crystal, space group, method, remark, enthalpy of mixing ΔH_mix from the I-4 end members BeAg2GeO4 and BeAu2GeO4 [meV/atom]
Ag1 Au1 Be1 Ge1 O4, "I-4, No. 82", r²SCAN+D3(BJ)-ATM, doubtful: the cell and its end members may not have kept one structure, -3.796